First-principles data

Crystal; System; Theory; Remark; Stable charge state throughout the Si band gap [e]
a regular Si-Si bond with added O near the interface of SiO2 on Si(001); 0.2 Å into the amorphous SiO2 from interface 2; HISS; "one site in one model; shallow levels aren't counted"; 0.00
Si-site N complexed with H in the vicinity of the Si(001)–Si3N4 interface; 2.1 Å from interface 1 on the Si side; HISS; "one site in one model; shallow levels aren't counted; includes a wider rearrangement of the stack"; 0.00
an O vacancy near the interface of HfO2/SiO2 on Si(001) (model 2); 2.8 Å into the amorphous SiO2 from interface 3, the second interface of SiO2 with HfO2, at a site bonded to 2 Si; TASK; "one site in one model; shallow levels aren't counted"; 0.00
P-for-Si substitution near the Si4O5N2/Si(001) interface; 3.5 Å from interface 1 on the Si side; TASK; "one site in one model; shallow levels aren't counted"; 1
Hf-for-Si substitution near the HfO2/Si(001) interface; 2.7 Å into the Si from interface 2, the lower (001) face of Si against HfO2, at a site bonded to 4 Si; r²SCAN; "one site in one model; shallow levels aren't counted"; 0.00
interstitial O near the interfaces of ZrO2 over SiO2 on Si(001); 4.7 Å into the amorphous ZrO2 from interface 3, the second interface of SiO2 with ZrO2, bonded to 1 Si + 2 Zr at charge -2; r²SCAN; "one site in one model; shallow levels aren't counted; includes a wider rearrangement of the stack; the defect moves or rebonds away from this site"; -2